Within r2SCAN, the (11-26) face of La3Ge2 (R-3, no. 148) is found to have a work function Φ of 2.84 eV.
Within r2SCAN, ScTi2NbN4 (Cmmm, no. 65) is found to have a theoretical electronic band gap of 0.00 eV.